Computed values

crystal  system  functional  energy of formation [eV]
painite (CaAl<sub>9</sub>ZrO<sub>15</sub>(BO<sub>3</sub>))  neutral missing O atom, 6h position, fractional coordinates 0.55, 0.4, 0.25, under oxygen-rich conditions  DFT-r2SCAN  6.98